First-principles data

At the r2SCAN+D3(BJ)-ATM level, Y3As2Bi (P-3m1, trigonal) ((0001)-plane biaxial strain: +0.8%) shows a theoretical band gap of 0.00 eV.